1. Ag15 Pt1 [P-6m2, No. 187], neutral Vac_Ag defect (site 1 of 5), 32-site supercell, μ_Ag at the Ag-rich limit: r²SCAN formation energy E_f 0.69 eV
2. Ti6NO [R-3], neutral N vacancy, 32-atom cell, from the pure elements: GGA-PBEsol formation energy E_f 4.32 eV
3. Co1 Ga2 Ir1 [Fm-3m, No. 225], neutral Ir_Co defect, 32-atom host supercell, chemical potentials taken from the elemental phases: r²SCAN formation energy E_f -0.36 eV
4. CuZn2WO6 [P1], neutral O vacancy (site 5 of 6), 30-atom cell, from the pure elements: HSE06 (remark: doubtful: it includes the strain energy of another functional's geometry) formation energy E_f 3.56 eV
5. Bi2 Ga1 Hf3 Zr3 [P-62m, No. 189], neutral Vac_Zr defect, 27-atom host supercell, chemical potentials taken from the elemental phases: r2SCAN+rVV10 formation energy E_f 2.77 eV
6. Sc4HfN4 [R-3m], neutral Hf vacancy, 36-atom cell, from the pure elements: r2SCAN-L (remark: doubtful: it includes the strain energy of another functional's geometry) formation energy E_f 3.89 eV
7. Pt3 Ti4 [R-3, No. 148], neutral H_i defect, 28-site supercell, μ_Ti at the Ti-rich limit: optB86b-vdW (remark: doubtful: it includes the strain energy of another functional's geometry) formation energy E_f 0.18 eV
8. InGa3N2As2 [Pm], neutral As-on-N antisite (next to 3 Ga and 1 In), 32-atom cell, from the pure elements: r²SCAN formation energy E_f -0.98 eV
9. Ge3 Ru1 Sr1 [P6_3/mmc, No. 194], neutral Vac_Sr defect, 30-atom host supercell, chemical potentials taken from the elemental phases: HSE06 (remark: doubtful: it includes the strain energy of another functional's geometry) formation energy E_f 3.14 eV
10. Mo1 Nb2 S8 Zr1 [Imm2, No. 44], neutral H_i defect, 24-atom host supercell, chemical potentials taken from the elemental phases: rVV10 formation energy E_f -0.38 eV
11. In5 Sn2 [C2/m, No. 12], neutral Vac_In defect (site 1 of 3), 28-site supercell, μ_In at the In-rich limit: HSE06 (remark: doubtful: it includes the strain energy of another functional's geometry) formation energy E_f 0.25 eV
12. Au1 Mg4 Pd3 [R-3m, No. 166], neutral Pd_Au defect, 32-atom host supercell, chemical potentials taken from the elemental phases: r2SCAN+SOC (remark: doubtful: it includes the strain energy of another functional's geometry) formation energy E_f -0.19 eV
13. Al2 Mg2 Se3 Te2 [P-3m1, No. 164], neutral Mg_Al defect, 63-atom host supercell, chemical potentials taken from the elemental phases: HSE06+D3(BJ) (remark: doubtful: it includes the strain energy of another functional's geometry) formation energy E_f 0.76 eV
14. Ga3 Zn3 Zr2 [Pmmm, No. 47], neutral Vac_Zn defect (site 1 of 3), 32-atom host supercell, chemical potentials taken from the elemental phases: HSE06 (remark: doubtful: it includes the strain energy of another functional's geometry) formation energy E_f 1.78 eV
15. Cu1 Pd6 Pt1 [P4/mmm, No. 123], neutral Cu_Pt defect, 32-atom host supercell, chemical potentials taken from the elemental phases: HSE06 (remark: doubtful: it includes the strain energy of another functional's geometry) formation energy E_f -0.55 eV
16. Zr2MoRh [Fm-3m], neutral Zr-on-Rh antisite, 32-atom cell, from the pure elements: r²SCAN formation energy E_f 1.99 eV